First-principles data

Li4OsH6 (space group R-3c), Co substituting for Os, 1 in 4
functional: PET-OMat-S (machine-learned potential)
substitutional energy: 0.7 eV

InCuPd4(010) (space group C2/m), 7.6 Å thick film
functional: DFT (LDA)
remark: doubtful: it includes the strain energy of another functional's geometry
surface energy: 2.0 J m-2

Ga3In3P2As4 (space group Pm)
functional: optPBE-vdW
mean atomic volume: 26 A^3/atom

Nb2Li2Se3S(11-20) (space group P3m1), 5.2 Å thick film
functional: DFT (r2SCAN)
surface energy: 1.1 J m-2

NiCoIr2(100) (space group I-4m2), 7.2 Å thick film
functional: BEEF-vdW
total magnetic moment per atom: 0.6 μ_B/atom

Ir4YGe6(100) (space group I-42m), 9.9 Å thick film
functional: hybrid DFT (HSE06)
remark: doubtful: it includes the strain energy of another functional's geometry
surface energy: 1.9 J m-2

PdNi4 (space group C2/m), (100) surface, 7.2 Å film
functional: rMS-RPBEl
total magnetic moment per atom: 0.7 μ_B/atom

Ni5FeB4 (space group C2/m)
functional: DFT (r2SCAN)
total magnetic moment per atom: 0.2 μ_B/atom

Au2Pd2W (space group Cm)
functional: MACE-MPA-0 (machine-learned potential)
compression modulus: 200 GPa

AlGaNP (space group Pmn21), neutral native N interstitial (N_i), 32-atom supercell
functional: hybrid DFT (HSE06)
calculated widest band gap in the vicinity of the Fermi level: 0.640 eV
calculated energy gap between occupied and unoccupied states: 0.640 eV

Ni3Sb2As2 (space group P21/c), Ag replacing Ni (Ag_Ni) (8-fold site), 1 in every 12 substituted
functional: DFT (r2SCAN)
mean density of states in a window of roughly ±0.4 eV centred on EF: 0.490 states/eV per atom

SnRuMnTi(110) (space group F-43m), 6.5 Å thick film
functional: DFT-PBEsol
calculated bandgap: 0.0 eV

VPt3S2Se6 (space group Pm), sheet, 2 layers
functional: r2SCAN+D3(BJ)
maximum local spin moment: 1.382 Bohr magnetons

NiZr4P (space group P4/mcc)
functional: GAM
remark: doubtful: it includes the strain energy of another functional's geometry
ΔHf: -0.5 eV per atom

delafossite CoPtO2, Cd replacing Co (Cd_Co), 1 in every 7 substituted
functional: DFT (r2SCAN)
substitutional energy: 2.8 eV

Ba2LaAg6 (space group P6/mmm), (10-10) surface, 7.2 Å film
functional: r2SCAN+SOC
calculated bandgap: 0.0 eV

WTaSSe3 (space group P3m1), Bi replacing W (Bi_W) (next to 6 Se), 1 in every 6 substituted
functional: rVV10
substitutional energy: 3.7 eV

InPd (space group Pm-3m), Sb replacing Pd (Sb_Pd), 1 in every 16 substituted
functional: hybrid DFT (HSE06)
mean density of states in a window of roughly ±0.4 eV centred on EF: 0.269 states/eV per atom

YSiTe3 (space group P-31m), two-dimensional crystal, layer count 2
functional: HSE06+D3
EA: 4.6 eV

Sn4Ni2Pd(001) (space group C2/m), 5.1 Å thick film
functional: hybrid DFT (HSE06)
remark: doubtful
mean density of states in a window of roughly ±0.2 eV centred on EF: 0.439 states/eV per atom

InLi2SbSe4(100) (space group I-4m2), 8.4 Å thick film
functional: hybrid DFT (HSE06)
calculated lowest direct band-gap energy E_dir: 0.421 eV

Al4CuMo (space group P4/mmm)
functional: HISS
mean density of states in a window of roughly ±0.2 eV centred on EF: 0.378 states/eV per atom

NbTaAsP (space group Pc), Ti replacing Ta (Ti_Ta) (site 1 of 2), 1 in every 8 substituted
functional: DFT (r2SCAN)
remark: doubtful
substitutional energy: -0.5 eV

SnW2Te3SSe2, two-dimensional crystal
functional: DFT-PBEsol
remark: doubtful
mean density of states in a window of roughly ±0.4 eV centred on EF: 0.346 states/eV per atom
alloy formation energy referenced to the corresponding W2SnS4Se2 and W2SnTe4Se2 sheets: 27.35 meV per atom

baddeleyite-type TaNO, Li replacing Ta (Li_Ta), 1 in every 8 substituted
functional: SevenNet-l3i5 (machine-learned potential)
substitutional energy: 6.1 eV

Cu6Y6Te2Se (space group P-62m)
functional: PET-OMAD-S (machine-learned potential)
compression modulus: 72 GPa

La2H5(110) (space group I41/amd), 9.7 Å thick film
functional: HISS
calculated bandgap: 0.0 eV

Ga2Cu3Ca2 (space group C2/m), Li replacing Ga (Li_Ga), 1 in every 8 substituted
functional: DFT (r2SCAN)
substitutional energy: 1.1 eV

TaS2 (space group R-3m)
functional: r2SCAN+D3(BJ)
lattice parameter a: 3.362 Å
unit-cell edge length c: 18.16 Å
mass per unit volume: 6.870 g/cm3
mean nearest-neighbour (NN) spacing: 2.464 Å
average nearest-neighbor distance around Ta (CN = 6): 2.464 Å
measured: TaS2 (phase not stated): density 6.86 g/cm³

Ga4Si2SeS (space group I-4)
functional: vdW-DF2
compression modulus: 45 GPa

BiMnS2Br(100) (space group C2/m), 12.5 Å thick film
functional: DFT (LDA)
remark: not the ground state
total magnetic moment per atom: 1.0 μ_B/atom

Mo3Ta3CN3 (space group P4mm)
functional: DFT-PBEsol
mean density of states in a window of roughly ±0.4 eV centred on EF: 0.412 states/eV per atom